Calculated properties

compound, space group, system, method, cell length a [Å], length of lattice vector b [Å], lattice constant c [Å], ρ_calc [g/cm^3], mean nearest-neighbour distance [Å], shortest bond length from W to its first coordination sphere [Å]
W-Ru-Fe compound W₂RuFe₃, Ama2, -1% biaxial strain in the (010) plane, PBEsol, 7.651, 8.218, 4.710, 14.27, 2.436, 2.695